Calculated properties

Formula & Case & Theory & Remark & Result \\
\hline
bare (-111) surface of monoclinic HfO2 & surface Hf atom (bonded to 6 O, and to F of the adsorbate; 1.2 Å below the adsorbate-free surface's top heavy atom) beside reacted hexafluoroacetylacetone (enol) (split into C5HF6O2 (on Hf) and H (on O)), coverage 0.76 per nm² & r2SCAN ΔSCF on r2SCAN+rVV10 geometries & its lab check passed, but had no case like this; its calibration, in a metal, may not carry over; other products may be lower; less sure for a transition metal in a compound & Hf 4f7/2 core-electron binding energy (CEBE) from the adsorbate-free substrate's vacuum level on a scale anchored to one measured line 21.84 eV \\
Ir(111) (clean surface) & Hf atom (bonded to 4 I, and to 4 Ir of the surface) of intact adsorbed HfI4, coverage 0.98 per nm² & PBEsol ΔSCF on r2SCAN+rVV10 geometries & its lab check passed, but had no case like this; partly dissociated, with a bond stretched by over 18%; its calibration, in a metal, may not carry over; at best metastable, as a reacted form is lower; less sure for a transition metal in a compound & hafnium 4f7/2 electron binding energy below the Fermi level after calibration against a single experimental peak 15.31 eV \\
a-Si3N4 with 4.3 NH2/nm² and 4.3 NH/nm² & Hf atom (bonded to 4 F, and to 2 N of the surface) of intact adsorbed HfF4, coverage 0.86 per nm² & r2SCAN ΔSCF on r2SCAN+rVV10 geometries & its lab check passed, but had no case like this; one small patch, and a learned potential made the glass; the surface is metastable, as it has a lower form; its calibration, in a metal, may not carry over; less sure for a transition metal in a compound & Hf 4f7/2 core-electron binding energy (CEBE) from the adsorbate-free substrate's vacuum level on a scale anchored to one measured line 21.21 eV \\
OH-terminated α-cristobalite SiO2(101) bearing 4.9 single Si–OH groups per square nanometer & Hf atom (in C6H17HfN2O2; bonded to 2 N and 2 O, and to 2 O of the surface) of the adsorbed product of the step O-Hf(NEtMe)3* + H2O2 → O-Hf(NEtMe)2(OOH)* + HNEtMe (earlier: Hf(NEtMe)4 binds at O-H and loses NEtMe as HNEtMe), coverage 0.61 per nm² & r2SCAN ΔSCF on r2SCAN+rVV10 geometries & its lab check passed, but had no case like this; its calibration, in a metal, may not carry over; the product may have lower forms; less sure for a transition metal in a compound & Hf 4f7/2 core-electron binding energy (CEBE) from the adsorbate-free substrate's vacuum level on a scale anchored to one measured line 21.21 eV \\